Simulation summary

At the r2SCAN+rVV10 level, monoclinic RbZr5Te8 in C2/m shows a formation energy from the elements of -1.1 eV/atom.